Calculated properties

optPBE-vdW gives LaCrCl2F4 (I4/mmm) an average volume per atom of 23.3 Å³/atom.

PET-OMat-S (machine-learned potential) gives the neutral aluminum vacancy (VAl) (site 4 of 5) in InAl5N5As (P3m1) (supercell size: 36 atoms, reference: pure elements) a formation energy E_f of 3.80 eV.